Calculated properties

a mean-field microkinetic model on rev-vdW-DF2 (worse than guessing on published processes) predicts that thermal ALD of Ir on Ir(111) from Ir(MeCp)(cod), then NH3 (doses: 10 Pa for 2 s then 100 Pa for 10 s, with 5 s purges, cod: 1,5-cyclooctadiene) (remark: this model missed its lab check; the model has no sink for the precursor's carbon, so any that stays limits growth; no growth of Ir, with solid C favoured; that may be false, as this functional puts deposition too far uphill) has a net Ir gain per ALD cycle at a substrate temperature of 100 °C of 0.00 atoms/nm², a net Ir gain per ALD cycle at a substrate temperature of 200 °C of 0.00 atoms/nm², a net Ir gain per ALD cycle at a substrate temperature of 300 °C of 0.00 atoms/nm² and a net Ir gain per ALD cycle at a substrate temperature of 400 °C of 0.00 atoms/nm².